{"formula": "the reaction CH3CH(CH3)OH* → CH3CH(CH3)O* + H* on Ru(0001) precovered with 1.9 (EtCp) per nm²", "case": "1.59 nm² cell", "xc": "RPBE//rev-vdW-DF2", "remark": "the clean surface's cell may differ in width", "energy of the transition state less that on the clean surface, both relative to the gas [eV]": 0.13}